{"formula": "SiMe4 adsorbed on α-quartz SiO2(0001) with 9.7 geminal silanols per nm²", "case": "molecular adsorption, coverage 0.70 nm⁻²", "xc": "r2SCAN+rVV10", "deformation energy of the surface [eV]": 0.01, "deformation energy of the adsorbate [eV]": 0.01, "interaction energy of the deformed adsorbate and surface [eV]": -0.37, "nonlocal dispersion term of the adsorption energy [eV]": -0.26}
{"formula": "Si(100)-(2×1), with one Cl on each dimer atom", "case": "etch step (*Si)2(*SiCl)Si• + FNO(g) → (*Si)2(*SiCl)SiF + NO(g) (the dangling bond taking F from FNO), 1.18 nm² cell", "xc": "HSE06-D3(BJ)//r2SCAN+rVV10 with a CCSD(T) cluster correction", "remark": "not checked against measurements; its electronic state is in doubt", "reaction energy (from the separated reactants to the adsorbed products, before desorption) [eV]": -3.27, "desorption energy of the gaseous product [eV]": 0.07}
{"formula": "gas-phase ion-pair formation e⁻ + GaH3(NCMe) → GaH2(NCMe)⁺ + H⁻ + e⁻", "case": "NCMe: acetonitrile", "xc": "B2GP-PLYP-D3(BJ)//ωB97X-D3(BJ)", "remark": "not checked against measurements", "thermochemical threshold energy at 0 K [eV]": 8.19}
{"formula": "amorphous phase of Ta2O5", "case": "one H2O molecule, diffusion bottleneck of a single cell, in an Ta7O7 ring, centered 1.98 Å from the closest atom of the guest-free glass, closest contact d(H–O) = 1.80 Å", "xc": "transition-state theory on r2SCAN+rVV10", "remark": "not checked against measurements; a learned potential made the glass; bonds of the glass change; may hold only below about 10^-4 Pa; for the intact gas, which may also react with the glass; one of the path's saddles is unconfirmed, so the barrier may be too low; a lower path may be missing; uncertain by an order of magnitude or more; a real film may be far more permeable", "log10 of the permeability in mol/(m s Pa) (that cell's, dilute gas, 25 °C)": -32.8}